Calculated properties

At the PBEsol level, GaPdZr (No. 8) shows a density of electronic states g(E) within roughly 0.4 eV on either side of the Fermi level of 0.693 states/eV per atom and a maximum zone-centre vibrational frequency of the computational cell of 225.4 cm⁻¹.